At the r2SCAN+rVV10 with HSE06 band edges level, monolayer PtTe2 on graphite (remark: this method failed a lab check: a barrier's change between two contacts, against spectra) shows an n-type SBH of 0.528 eV and a p-type SBH of 0.123 eV.
According to r2SCAN+rVV10 with HSE06 band edges, the Fm-3m Ag(110)/Fd-3m Y2Ti2O7(110) interface (remark: this method failed a lab check: a barrier's change between two metals on one substrate) has an n-type SBH of 0.885 eV and a p-type SBH of 3.62 eV.
At the r2SCAN+rVV10 with HSE06 band edges level, the Pnma IrSi(101)/R3c BiAlO3(11-20) interface (remark: this method failed a lab check: a barrier's change between two metals on one substrate) shows an n-type SBH of 1.04 eV and a p-type SBH of 2.64 eV.
According to r2SCAN+rVV10 with HSE06 band edges, monolayer GaTe on Ag(100) (remark: this method failed a lab check: a barrier's change between two contacts, against spectra) has an n-type SBH of 0.465 eV and a p-type SBH of 1.66 eV.
At the r2SCAN+rVV10 with HSE06 band edges level, the P4/mbm Ta3B2(111)/Cmc21 Bi2GeO5(110) interface (remark: this method failed a lab check: a barrier's change between two metals on one substrate) shows an n-type SBH of 0.655 eV and a p-type SBH of 2.88 eV.
According to r2SCAN+rVV10 with HSE06 band edges, the P63/mmc C(0001)/R-3c Al2O3(0001) interface (remark: this method failed a lab check: a barrier's change between two metals on one substrate) has an n-type SBH of 5.44 eV and a p-type SBH of 2.76 eV. Experimentally, C on Al2O3 has a Schottky barrier for electrons of 3.3 eV (graphene contact). Experimentally, the interface of C with Al2O3 has a valence band offset of 2.9 eV (in size, film, 120 C ALD Al2O3 on hydrogen-terminated diamond, XPS).
According to r2SCAN+rVV10 with HSE06 band edges, the R3m NiS(02-21)/F-43m AlP(110) interface (remark: this method failed a lab check: a barrier's change between two metals on one substrate) has an n-type SBH of 0.802 eV and a p-type SBH of 1.46 eV.
According to r2SCAN+rVV10 with HSE06 band edges, the C2/m Ni3Sn4(100)/R-3c Ga2O3(01-12) interface (remark: this method failed a lab check: a barrier's change between two metals on one substrate) has an n-type SBH of 1.03 eV and a p-type SBH of 3.60 eV.
At the r2SCAN with HSE06 band edges level, Re on Si(001) shows an n-type SBH of 0.462 eV and a p-type SBH of 0.657 eV. As measured, Re on Si has a Schottky barrier for electrons of 0.77 eV ((100) face, n-type Si, polycrystalline metal, I-V).
According to r2SCAN+rVV10 with HSE06 band edges, monolayer WS2 on NiSi2(110) (remark: this method failed a lab check: a barrier's change between two contacts, against spectra) has an n-type SBH of 0.975 eV and a p-type SBH of 1.09 eV.
At the r2SCAN+rVV10 with HSE06 band edges level, Fm-3m Cu(100) on Cmc21 Bi2GeO5(100) (remark: this method failed a lab check: a barrier's change between two metals on one substrate) shows an n-type SBH of 0.596 eV and a p-type SBH of 2.94 eV.
According to r2SCAN+rVV10 with HSE06 band edges, Fm-3m TiC(100) on P21/c LaTaO4(001) (remark: this method failed a lab check: a barrier's change between two metals on one substrate) has an n-type SBH of 1.70 eV and a p-type SBH of 3.29 eV.